Calculated properties

| Compound | Space group | Case | Theory | Remark | Result |
|---|---|---|---|---|---|
| ordered La2Sn0.5Si0.5 | P21/m | - | DFT-r2SCAN | - | spin polarisation at Fermi level -24 % |
| yttrium copper oxide (Y3CuO6) | P-1 | vanadium atom occupying a Cu lattice site, reservoirs: phases into which the host would decompose | r2SCAN with HSE06 band edges | further charges may be stable | formation energy with Fermi level at valence band top (charge +2) -0.28 eV |
| Cs8Br4Cl3 | C2/m | - | r2SCAN+rVV10 | - | energy above hull 56 meV/atom; cohesive energy 3.05 eV/atom; density 3.44 g/cm³ |
| Ba2Au6ZnSi | Fm-3m | - | DFT-r2SCAN | - | field gradient Vzz (Au) -31.5 ×10²¹ V/m²; field gradient's asymmetry (Au) 0.00; quadrupole coupling size (Au) 417 MHz; highest NQR line (Au) 208 MHz |
| strontium osmium phosphide (SrOs2P2) | I4/mmm | Os-189 Mossbauer data | DFT-r2SCAN | - | quadrupole coupling (Os) 16.61 mm/s; field gradient Vzz (Os) 23.3 ×10²¹ V/m²; field gradient's asymmetry (Os) 0.00 |
| Li2NbO3 | P-1 | - | DFT-r2SCAN | - | elastic constant (C45) 10.2 GPa; elastic constant (C46) -25.8 GPa; elastic constant (C56) 14.6 GPa |
| lanthanum iridium gold carbide (La8IrAu2C) | P-1 | - | DFT-r2SCAN | - | quadrupole coupling size (Au) 178 MHz; highest NQR line (Au) 95.8 MHz |
| Mg2Cd2Te3Se | C2 | - | r2SCAN+rVV10 and r2SCAN | - | hole polaron mass 0.71 m_e |
| bismuth indium selenide (BiInSe2) | R3m | - | r2SCAN+rVV10 | - | rms displacement along one axis at 298 K (Bi) 0.113 Å; rms displacement along one axis at 298 K (In) 0.155 Å; rms displacement along one axis at 298 K (Se) 0.112 Å |
| SrAs2O6 | P-31m | W on As's site, in the growth that favours it most | r2SCAN with HSE06 band edges | further charges may be stable | formation energy with Fermi level at valence band top (charge +1) -2.01 eV; formation energy with Fermi level at valence band top (charge 0) 1.70 eV |
| V6FeSn | Pm-3 | - | r2SCAN + SOC | - | orbital moments (spins along c, Fe) 0.040 μB; orbital moments (spins along b, Fe) 0.039 μB |
| Ir4Pt intermetallic | I4/m | Ir-193 Mossbauer data | DFT-r2SCAN | - | quadrupole splitting (Ir) -0.20 mm/s; field gradient Vzz (Ir) -1.26 ×10²¹ V/m²; field gradient's asymmetry (Ir) 0.25 |
| hafnium chromium silicide (HfCrSi) | Pnma | - | DFT-r2SCAN | - | Neel temperature 1050 K |
| Ti2Pd3Al intermetallic | P2/m | - | DFT-r2SCAN | - | energy above hull 22 meV/atom; cohesive energy 4.89 eV/atom; states at Fermi level 0.50 per eV per atom; unenhanced Sommerfeld coefficient 7.08 mJ/(mol K²); density 8.10 g/cm³ |
| thallium iron iridium oxide (TlFeIrO6) | P312 | Ir-193 Mossbauer data | DFT-r2SCAN | - | quadrupole splitting (Ir) -0.69 mm/s; field gradient Vzz (Ir) -4.22 ×10²¹ V/m²; field gradient's asymmetry (Ir) 0.62 |
| Y2GaGe | P21/m | - | DFT-r2SCAN | - | formation energy -0.92 eV per atom |
| ordered Mg0.5Hg0.5S | Pmc21 | - | DFT-r2SCAN | - | rms displacement at 298 K (Mg, a) 0.122 Å; rms displacement at 298 K (Mg, b) 0.123 Å; rms displacement at 298 K (Mg, c) 0.125 Å; rms displacement at 298 K (Hg, a) 0.159 Å; rms displacement at 298 K (Hg, b) 0.164 Å; rms displacement at 298 K (Hg, c) 0.164 Å |
| CoPt2 intermetallic | Immm | - | DFT-r2SCAN | - | field gradient Vzz (Pt) 3.49 ×10²¹ V/m²; field gradient's asymmetry (Pt) 0.52 |
| Al2PtPd2IrTi2 | P-4m2 | Ir-193 Mossbauer data | DFT-r2SCAN | - | quadrupole splitting (Ir) 0.01 mm/s |
| Ni3Mn2VP6O24 | P1 | - | r2SCAN+U | - | volume 11.8 Å³ per atom |
| ordered In0.75Al0.25P | P-43m | neutral missing In atom (V_In), In-rich conditions | DFT-r2SCAN | ends as P on In's site beside a vacancy of P | change of net moment 0.9 μB |
| Ga(010)/1L BiOBr | - | - | r2SCAN+rVV10 | - | change of vacuum level on adding the sheet 0.058 eV |
| Rb4AgAuBi2 | C2/m | 197Au Mössbauer spectrum | r2SCAN+rVV10 | - | quadrupole splitting (Au) -4.53 mm/s; field gradient Vzz (Au) -42.7 ×10²¹ V/m²; field gradient's asymmetry (Au) 0.01 |
| YFe2Al10 | Cmcm | - | DFT-r2SCAN | - | mean Bader charge (Fe) -4.05 e; mean Bader charge (Al) 0.65 e |